a-TiO₂ slab with 4.1 surface OH per nm², reaction C2H5O* + H2O → EtOH + OH* at a full inhibitor layer of ethanol (bound by EtOH + OH* → C2H5O* + H2O; 4.1 per nm²), A = 1.46 nm² per cell
functional: r2SCAN+rVV10
remark: one patch of a glass that a learned potential made
final-state (FS) bond length of the new O–Ti bond: 1.89 angstrom